Calculated properties

When Al on Ge's site at the extrinsic stacking fault on (111) in Ge in Fd-3m (charge 0, with its carrier, as in a heavily doped crystal) is calculated with r2SCAN (VASP), the V_rel (far from the fault) is 2.0 Å³. When the H–H complex (Hᵢ–Hᵢ) in sapphire (aluminum(III) oxide) (lowest-energy configuration for each charge state) is calculated with DD-r2SCAN (remark: not checked against measurements), the relaxation volume ΔV_rel of the 0 charge state is 4.6 Å³, the dE_f/dε for biaxial strain in the (001) plane, tension positive, q = 0 is -155 meV/%, the minimum ∂E_form/∂ε over orientations, uniaxial tension along [100] with lateral relaxation, charge state 0 is -59 meV/% and the strain sensitivity of the defect formation energy under [100] uniaxial tensile stress, signed maximum over orientations (q = 0) is -49 meV/%. We ran PBEsol on Fe in an interstitial position (Feᵢ) in 4H-carborundum (lowest-energy state along the hop path) (remark: a rival form or path lies close; not checked against measurements) and found that its defect relaxation volume in charge state +2 at E_F = E_VBM is 4.9 Å³ and its V_rel (q = +2, E_F = CBM) is 5.3 Å³. We ran r2SCAN on the vacancy (VAg) in metallic silver (Ag) in Fm-3m and found that its Ω_rel (supercell size: 216 sites) is -5.8 Å³ and its d_min(vacancy–Ag) is 2.86 Å. When Cl on O's site next to a vacancy of O in cubic Y2O3 in Ia-3 (in the lowest form on its migration path) is calculated with PBEsol (remark: a rival form or path lies close; not checked against measurements), the defect relaxation volume in charge state +3 at E_F = E_VBM is 13.6 Å³ and the V_rel (q = +3, E_F = CBM) is 25.9 Å³. When C on O's site next to N on O's site in monoclinic HfO2 in P21/c (in its lowest form at each charge) is calculated with HSE06 (remark: not checked against measurements), the defect relaxation volume in charge state +3 at E_F = E_VBM is 5.1 Å³, the V_rel (q = +3, E_F = CBM) is 5.2 Å³, the ∂E^f/∂ε_biax, (001) plane, tensile ε > 0, q = +3, E_F = VBM is -67 meV/% and the first derivative of the defect formation energy with respect to tensile strain, [100] uniaxial stress, q = +3, Fermi level pinned at the top of the valence band is 35 meV/%. When a Ge atom occupying a N lattice site (GeN) in α-gallium mononitride (lowest-energy configuration for each charge state) is calculated with HSE06 (remark: not checked against measurements), the defect relaxation volume in charge state +1 at E_F = E_VBM is 18.0 Å³, the V_rel (q = +1, E_F = CBM) is 24.1 Å³, the ∂E^f/∂ε_biax, (001) plane, tensile ε > 0, q = +1, E_F = VBM is -268 meV/% and the first derivative of the defect formation energy with respect to tensile strain, [100] uniaxial stress, q = +1, Fermi level pinned at the top of the valence band is -91 meV/%. We ran r2SCAN on interstitial Ni in NiSi2 in Fm-3m (remark: the real crystal may never be dilute in its defects) and found that its Ω_rel (supercell size: 192 sites) is 6.6 Å³, its shortest defect–Si distance is 2.41 Å and its Bader charge of the Ni defect atom is -0.12 e. We ran PBEsol on a Ni antisite on the Al site (NiAl) in B2 nickel monoaluminide (remark: not checked against measurements) and found that its relaxation volume is -3.2 Å³, its biaxial strain coefficient of the formation energy, (001) plane, tensile strain positive is 24 meV/% and its strain derivative of the defect formation energy under uniaxial tension along [100] is 7 meV/%. When vacancy-trapped bromine in elemental rhodium (Rh) in Fm-3m (nearest neighbors of Br: 12 Rh) is calculated with r2SCAN (remark: rough, from a coarse k-mesh), the relaxation volume is 5.6 Å³. We ran r2SCAN on a vacancy of Hf next to interstitial H in HfSiO4 in I41/amd (in its lowest form at each charge) (remark: not checked against measurements) and found that its defect relaxation volume in charge state -1 at E_F = E_VBM is 4.0 Å³, its V_rel (q = -1, E_F = CBM) is 0.0 Å³, its ∂E^f/∂ε_biax, (001) plane, tensile ε > 0, q = -1, E_F = VBM is -11 meV/%, its dE_f/dε for uniaxial stress ∥ [100] (ε > 0 in tension, q = -1, E_F = E_VBM, min. over orientations) is -61 meV/% and its max ∂E_form/∂ε for [100] uniaxial stress, tension positive, maximum taken over orientations, charge state q = -1, ε_F = VBM is 51 meV/%. We ran DD-r2SCAN on a Ru atom occupying a Zr lattice site (RuZr) in monoclinic zirconium(IV) oxide (lowest-energy configuration for each charge state) (remark: not checked against measurements) and found that its defect relaxation volume in charge state -1 at E_F = E_VBM is 0.7 Å³ and its V_rel (q = -1, E_F = CBM) is 0.4 Å³. We ran r2SCAN on a Fe atom occupying a Ru lattice site (FeRu) in ruthenium monoaluminide (RuAl) in Pm-3m and found that its Ω_rel (supercell size: 216 sites) is 0.4 Å³, its shortest defect–Al distance is 2.67 Å, its Bader charge of the Fe defect atom is -0.13 e and its Fe defect site moment along the supercell's total magnetic moment is 2.79 Bohr magnetons. We ran r2SCAN (VASP) on Bi on As's site at the coherent twin boundary on (111) in GaAs in F-43m (a rotation twin, charge 0) and found that its V_rel (far from the fault) is 15.4 Å³. We ran DD-r2SCAN on the N–Al complex (NO–AlHf) in ordered Hf₀.₅Zr₀.₅O₂ in Pc (alloy with ordered site occupancies, energetically preferred defect structure taken separately for each charge) (remark: not checked against measurements) and found that its defect relaxation volume in charge state +1 at E_F = E_VBM is 1.6 Å³ and its V_rel (q = +1, E_F = CBM) is 3.8 Å³. When As on N's site in wurtzite AlN in P63mc (in its lowest form at each charge) is calculated with HSE06 (remark: not checked against measurements), the relaxation volume ΔV_rel of the 0 charge state is 17.7 Å³, the dE_f/dε for biaxial strain in the (001) plane, tension positive, q = 0 is -347 meV/% and the strain derivative of the defect formation energy under uniaxial tension along [100], charge state 0 is -123 meV/%. When the F–Sb complex (Fᵢ–Sb_Si) in diamond cubic elemental silicon (lowest-energy configuration for each charge state) is calculated with r2SCAN, the relaxation volume ΔV_rel of the 0 charge state is 19.4 Å³, the dE_f/dε for biaxial strain in the (001) plane, tension positive, q = 0 is -149 meV/%, the minimum ∂E_form/∂ε over orientations, uniaxial tension along [110] with lateral relaxation, charge state 0 is -71 meV/% and the strain sensitivity of the defect formation energy under [110] uniaxial tensile stress, signed maximum over orientations (q = 0) is -68 meV/%. We ran PBEsol on interstitial N in Ni in Fm-3m (in the lowest form on its migration path) (remark: the same calculation in RPBE missed its lab check) and found that its relaxation volume is 7.5 Å³. We ran r2SCAN on an oxygen divacancy (VO–VO) in β-gallium sesquioxide (lowest-energy configuration for each charge state) (remark: not checked against measurements) and found that its relaxation volume ΔV_rel of the 0 charge state is -5.3 Å³, its dE_f/dε for biaxial strain in the (001) plane, tension positive, q = 0 is 177 meV/% and its strain derivative of the defect formation energy under uniaxial tension along [100], charge state 0 is -77 meV/%. We ran RPBE on a substitutional Sc impurity (ScW) in body-centered cubic wolfram (remark: the same calculation in PBEsol missed its lab check) and found that its relaxation volume is 2.6 Å³, its biaxial strain coefficient of the formation energy, (110) plane, tensile strain positive is -57 meV/% and its strain derivative of the defect formation energy under uniaxial tension along [100] is -22 meV/%. When a vacancy of B next to interstitial H in BN in F-43m (in its lowest form at each charge) is calculated with HSE06 (remark: not checked against measurements), the relaxation volume ΔV_rel of the 0 charge state is 2.2 Å³, the dE_f/dε for biaxial strain in the (001) plane, tension positive, q = 0 is -88 meV/%, the minimum ∂E_form/∂ε over orientations, uniaxial tension along [110] with lateral relaxation, charge state 0 is -61 meV/% and the strain sensitivity of the defect formation energy under [110] uniaxial tensile stress, signed maximum over orientations (q = 0) is -28 meV/%. When B on Ge's site next to Sb on Si's site in zinc-blende SiGe in F-43m (an ordered alloy, in its lowest form at each charge) is calculated with DD-r2SCAN (remark: not checked against measurements), the relaxation volume ΔV_rel of the 0 charge state is -8.0 Å³, the dE_f/dε for biaxial strain in the (001) plane, tension positive, q = 0 is 56 meV/%, the minimum ∂E_form/∂ε over orientations, uniaxial tension along [110] with lateral relaxation, charge state 0 is 21 meV/% and the strain sensitivity of the defect formation energy under [110] uniaxial tensile stress, signed maximum over orientations (q = 0) is 33 meV/%. When a B atom occupying a Si lattice site (BSi) in disilicon dinitride oxide (Si₂N₂O) in Cmc2₁ (lowest-energy configuration for each charge state) is calculated with r2SCAN (remark: not checked against measurements), the relaxation volume ΔV_rel of the 0 charge state is -9.3 Å³. We ran HSE06 on Al on C's site next to interstitial H in C in Fd-3m (in its lowest form at each charge) (remark: the pair may not be bound) and found that its defect relaxation volume in charge state -1 at E_F = E_VBM is 14.9 Å³, its V_rel (q = -1, E_F = CBM) is 14.1 Å³, its lower bound over defect orientations of the formation energy change per unit tensile biaxial strain in the (001) plane, charge -1, Fermi level at VBM is -820 meV/%, its biaxial strain coefficient of the defect formation energy ((001) plane, tensile positive), highest value over all orientations, charge state -1, Fermi energy at the valence-band edge is -674 meV/%, its dE_f/dε for uniaxial stress ∥ [110] (ε > 0 in tension, q = -1, E_F = E_VBM, min. over orientations) is -520 meV/% and its max ∂E_form/∂ε for [110] uniaxial stress, tension positive, maximum taken over orientations, charge state q = -1, ε_F = VBM is -287 meV/%. We ran r2SCAN on the vacancy–Al complex (VMg–AlMg) in B1 magnesium monoxide (lowest-energy state along the hop path) (remark: a rival form or path lies close; not checked against measurements) and found that its defect relaxation volume in charge state -1 at E_F = E_VBM is -1.4 Å³ and its V_rel (q = -1, E_F = CBM) is -11.2 Å³. When an oxygen divacancy (VO–VO) in rhombohedral lanthanum aluminium oxide in R-3c (lowest-energy configuration for each charge state) is calculated with r2SCAN (remark: rough, as the host's stress is far from linear; not checked against measurements), the relaxation volume ΔV_rel of the 0 charge state is -2.1 Å³, the dE_f/dε for biaxial strain in the (001) plane, tension positive, q = 0 is 49 meV/%, the minimum ∂E_form/∂ε over orientations, uniaxial tension along [100] with lateral relaxation, charge state 0 is -12 meV/% and the strain sensitivity of the defect formation energy under [100] uniaxial tensile stress, signed maximum over orientations (q = 0) is 49 meV/%. When an Al atom occupying a Si lattice site (AlSi) in titanium monosilicide (TiSi) in Pnma is calculated with r2SCAN, the Ω_rel (supercell size: 192 sites) is 4.0 Å³, the shortest defect–Si distance is 2.42 Å and the Bader charge of the Al defect atom is 0.29 e. When interstitial O in CoAl in Pm-3m (most stable site, O next to 2 Co and 4 Al) is calculated with r2SCAN (remark: run without spin, though r2SCAN would give the crystal moments; rough, from a coarse k-mesh), the relaxation volume is 9.7 Å³. We ran r2SCAN (VASP) on Mg substituting for Al at the (111) coherent twin boundary in aluminium (Al) in Fm-3m and found that its V_rel (far from the fault) is 5.3 Å³. We ran PBEsol on a Hf atom occupying a Ti lattice site (HfTi) in rock salt titanium(III) nitride (remark: not checked against measurements) and found that its relaxation volume is 5.0 Å³, its biaxial strain coefficient of the formation energy, (001) plane, tensile strain positive is -149 meV/% and its strain derivative of the defect formation energy under uniaxial tension along [100] is -62 meV/%. When P on N's site in beta-Si3N4 in P63/m (in its lowest form at each charge) is calculated with r2SCAN (remark: not checked against measurements), the defect relaxation volume in charge state +2 at E_F = E_VBM is 12.8 Å³, the V_rel (q = +2, E_F = CBM) is 17.4 Å³, the ∂E^f/∂ε_biax, (001) plane, tensile ε > 0, q = +2, E_F = VBM is -596 meV/% and the first derivative of the defect formation energy with respect to tensile strain, [100] uniaxial stress, q = +2, Fermi level pinned at the top of the valence band is -172 meV/%. We ran HSE06 on F on O's site next to a vacancy of O in rutile GeO2 in P42/mnm (in the lowest form on its migration path) (remark: a rival form or path lies close; not checked against measurements) and found that its defect relaxation volume in charge state +1 at E_F = E_VBM is -1.1 Å³ and its V_rel (q = +1, E_F = CBM) is 7.4 Å³.